Simulation summary

compound & space group & case & functional & remark & volume [Å³/atom] \\
\hline
Zr3Pd2NiAl3 & P-62m & -1% uniaxial strain along [11-20] & GGA-PBEsol & - & 16.7 \\
WAu$_4$ & I4/mmm & - & AM05 & - & 16.5 \\
CMn2 & #12 & AFM ↑↑↓↓ & r²SCAN & doubtful & 10.3 \\
In$_3$GaPAs$_3$ & P3m1 & +1.5% biaxial strain in the (0001) plane & GGA-PBEsol & - & 26.7 \\
InGaP$_2$ & P3m1 & -1.5% biaxial strain in the (0001) plane & GGA-PBEsol & - & 22.2 \\
AgPbSeF & P4/nmm & - & HSE & - & 20.4 \\
Ta2GaC MAX phase & P63/mmc & - & PET-OMat-S (machine-learned potential) & - & 14.5 \\
Ta2MnNi & P4/mmm & - & PET-OMat-S (machine-learned potential) & - & 14.5 \\
Pt$_2$Ni$_3$Al$_5$ & C2/m & -1.5% biaxial strain in the (001) plane & HSE & - & 12.6 \\
Ca$_4$FeNi$_2$C$_5$ & C2/m & +1.5% biaxial strain in the (001) plane & GGA-PBEsol & not the ground state & 15.5 \\
PtNi4In & P-6m2 & - & GGA-PBEsol & - & 12.8 \\
In$_2$GaBN$_4$ & I-42m & - & PBEsol0 & - & 11.2 \\
ZrNbSi2Bi2 & P4mm & -2.4% uniaxial strain along [001] & GGA-PBEsol & - & 19.8 \\
MgHgSeTe & Pmm2 & - & LAK & - & 32.4 \\
HfZrN2 & C2/m & +0.5% biaxial strain in the (001) plane & r²SCAN & - & 11.9 \\
Nb$_2$Ti$_3$V$_4$ & P-3m1 & - & r²SCAN & - & 15.6 \\
Zn$_5$SnSe$_4$Te$_2$ & Pmm2 & - & PET-OMAD-S (machine-learned potential) & - & 21.4 \\
Ni$_5$GaP & P4/mmm & - & HSE12 & - & 11.1 \\
CoLa$_2$C$_2$ & I4/mmm & - & GGA-PBEsol & - & 17.9 \\
C$_8$H$_9$NOTe & P-1 & at 1.5 GPa & HSE06+D3(BJ) & - & 9.8 \\
CeAu4ZnGa & P4_2/mmc, no. 131 & - & GGA-PBEsol & - & 18.4 \\
Cu2AlBS4 & Aem2 & - & GGA-PBEsol & - & 16.0 \\
CsKCuBrCl6 & I-4m2 & - & GGA-PBEsol & - & 28.4 \\
Pb5Se2S2Te & Immm & - & HSE & - & 29.3 \\
Ta$_2$Se$_3$ & P2$_1$/m & +0.5% uniaxial strain along [100] & GGA-PBEsol & - & 19.4 \\
ScCu5 & F-43m & - & PET-MAD-S 1.6 (machine-learned potential) & - & 13.1 \\
Ti$_3$V$_3$MoCo & R-3 & - & GGA-PBEsol & - & 14.0 \\
AgScSeS & R3m & - & r²SCAN & - & 20.7 \\
Ti8Co4SnSb3 & Cm & - & r²SCAN & - & 17.0 \\
Nd$_2$MnIr$_4$As$_3$ & P-4m2 & - & GGA-PBEsol & - & 17.5 \\
CoPdAu$_2$In & P3m1 & +1% uniaxial strain along [0001] & PET-OMat-S (machine-learned potential) & - & 18.7 \\
CaBiTe$_2$Br & C2/m & - & r²SCAN & - & 36.9 \\